formula  space group  system  functional  remark  surface energy [J/m²]  experimental value
m-ZrO2  -  (110) surface plane, 10.9 Å thick  LDA  doubtful: it includes the strain energy of another functional's geometry  1.54  ZrO2 (monoclinic, P21/c): mean surface energy 1.9 J/m² (surface enthalpy, derived from calorimetric data)
Sr-Mg-Zn compound Sr2MgZn  Fm-3m  (110) surface plane, 11.2 Å thick  HSE06  doubtful: it includes the strain energy of another functional's geometry  0.50  -
lithium barium strontium antimonide (Li2BaSrSb2)  P-3m1  (11-20) surface plane, 12.1 Å thick  PBEsol  -  0.64  -
La4SnSe3  I4/mmm  (100) surface, 6.1 Å film  PET-MAD-S 1.6 (machine-learned potential)  -  0.57  -
CuZnOS  P3m1  (11-20) surface plane, 8.3 Å thick  r²SCAN  doubtful: it includes the strain energy of another functional's geometry  0.59  -
Sc3Se2S2  C2/m  (110) surface plane, 7.0 Å thick  r2SCAN-L  doubtful: it includes the strain energy of another functional's geometry  0.84  -
rhodium palladium arsenide (RhPdAs)  P-62m  (10-10) surface plane, 11.1 Å thick  mBEEF  doubtful: it includes the strain energy of another functional's geometry  1.33  -
zirconium titanium carbide (Zr2TiC2)  C2/m  (010) surface plane, 7.0 Å thick  PBEsol  -  1.81  -
Ba2IrO6  Fm-3m  (110) surface, 11.4 Å film  mBEEF  doubtful: it includes the strain energy of another functional's geometry  0.42  -
Cs2AgCuBr6  I4/mmm  (100) surface, 14.8 Å film  HSE06  -  0.10  -
Co-Al compound CoAl12  Im-3  (001) surface plane, 7.4 Å thick  PBEsol  -  1.13  -
Sc-Pd-Cu compound Sc3Pd2Cu  P4/mmm  (110) surface plane, 4.6 Å thick  TM  doubtful: it includes the strain energy of another functional's geometry  1.51  -